Computed values

PbICl (C2/m) was studied in r²SCAN+rVV10, where its computed bandgap energy equals 2.47 eV.
Within vdW-DF-cx, Tl$_2$SbF$_5$ (P4mm, tetragonal) is found to have a ΔH$_f$ of -2.01 eV/atom.
MoO$_3$-II was studied in derived from perturbation theory for the dielectric response (r²SCAN), where its greatest of the three principal refractive indices equals 2.41 and its largest principal Born effective charge of Mo equals 7.64 e.
NaAcCu$_2$Sb$_2$ (P$\bar{3}$m1, trigonal) was studied in r²SCAN, where its net spin moment equals 0.00 μB per atom.
Within r²SCAN+D4, PNCl2 (Ibca) is found to have a ΔH$_f$ of -0.75 eV/atom. In experiments on P4N4Cl8 (phase not stated), the formation enthalpy is -259.2 kcal/mol (relative to white phosphorus).
In$_3$AsSe$_2$Br$_2$ (Imm2, orthorhombic) was studied in r²SCAN+rVV10, where its highest hole effective mass in any crystal direction equals 1.94 m_0, its energy separation to the next band at the valence band maximum equals 0.09 eV, its smallest vertical gap to the next band up among states near the conduction band edge equals 1.35 eV, its smallest energy separation to the next band among states near the valence band maximum equals 0.01 eV and its average in-plane m$_e$* equals 0.21 m_0.
TiFeAl$_2$ (P4/mmm, tetragonal) was studied in r²SCAN, where its average volume per atom equals 14.2 Å³/atom.
Within phonons alone in r²SCAN, at 300 K, Li$_2$ReRu$_2$Ir$_3$ (P$\bar{6}$m2, hexagonal) is found to have a r2SCAN electron mean free path at 300 K of 4.6 nm.